Calculated properties

With HSE06, we obtain for Rb2CoI5 (space group I4mm, tetragonal) a calculated bandgap energy of 0.11 eV.
With HSE06, we obtain for Sr2AmNbO6 (space group P21/c) a calculated bandgap energy of 2.76 eV.